| Crystal | System | Functional | Remark | QTAIM charge of the attacked Si center [e] | Bader effective charge of the departing N atom [e] |
|---|---|---|---|---|---|
| Si36N22C28H54 model of a-SiCN:H at 39 at% H | reaction Si-N + H2O → Si-OH + H-N of one molecule with one Si-N bond, at one 1.77 Å bond picked as typical, with the attacked Si bonded to 1 N and 3 C, and the leaving N to 3 Si at angles of 113° and 119° to the bond, before the molecule comes | r2SCAN+rVV10 | the glass is a bond-switching model | 2.87 | -2.33 |